Calculated properties

| Compound | System | Functional | Remark | Initial-state In 1s binding-energy shift (relative to its element's mean in the defect-free film) [eV] | Initial-state In 1s binding-energy shift (relative to the same atom without the defect) [eV] |
|---|---|---|---|---|---|
| low-density non-crystalline InGaZnO4 (mass density 4.75 g/cm³) | In atom (bonded to 6 O; 4.00 Å from the defect) at an O vacancy holding one H (charge -1; as H on metal; the missing O was bonded to 1 In, 1 Ga and 2 Zn; nearest metals Zn at 1.7 Å, Ga at 2.0 Å, Zn at 2.3 Å, In at 2.5 Å and Zn at 3.2 Å) | r2SCAN | not checked against measurements; a learned potential made the glass; it may ionize in a larger cell; metals trap two of the electrons, and in HSE06 such forms are almost never as stable as charge +1; without the cell's charged background, about 0.2 eV higher per unit of positive charge; with the core hole its sign may differ | 0.12 | -0.08 |